Computed values

[rev-vdW-DF2] (101) surface of α-cristobalite SiO2 with 4.9 Q³ silanols/nm², band of the Hf-Cl stretch of Cl bonded to Hf (the higher in wavenumber of 2 such; one mode per cell) at the reacting site after the step Ta-O-H* + HfCl4 → Ta-O-HfCl3* + HCl (earlier: TaCl5 binds at O-H and loses Cl as HCl, then H2O replaces the grafted group's Cl with OH, releasing HCl (four times)), 1.6 nm² cell (remark: the product may have lower forms): average length of the stretching bonds = 2.324 angstrom